DFT results

PBEsol ΔSCF on r²SCAN+rVV10 geometries run on α-cristobalite SiO2(101) surface with 4.9 single silanol groups per nm², C atom (in C3H10NOSi; bonded to 3 H and N; one of 2 alike) of the adsorbed product of the step O-SiMe2(NMe2)* + H2O → O-SiMe(NMe2)(OH)* + CH4 (earlier: SiMe2(NMe2)2 binds at O-H and loses NMe2 as HNMe2), coverage 0.61 per nm² (remark: not checked against measurements; the product may have lower forms) finished: C 1s core-electron binding energy shift (ΔCEBE) from C with 3 H and one N as bonded neighbors in an isolated Me2Si(NMe2)2 molecule = 0.00 eV